Calculated properties

## a-SiO2 with an OH site density of 4.1 sites/nm², reaction O-[C4H12NSi]* + MoOF4 → O-MoOF3* + [C4H12NSi]F at a full inhibitor layer of bis(dimethylamino)dimethylsilane (bound by SiMe2(NMe2)2 + H* → SiC4H12N* + C2H7N; 2.1 per nm²), cell footprint 1.45 nm²
optB88-vdW//r2SCAN+rVV10 results
remark: not checked against measurements; one patch of a glass that a learned potential made; the slab has a lower form
ETS − E(separated reactants): 0.91 eV
transition-state energy relative to the adsorbed state: 1.96 eV
reaction energy with the products still adsorbed, referenced to the separated reactants: -0.05 eV
ΔE_rxn (separated reactants → separated products): 0.26 eV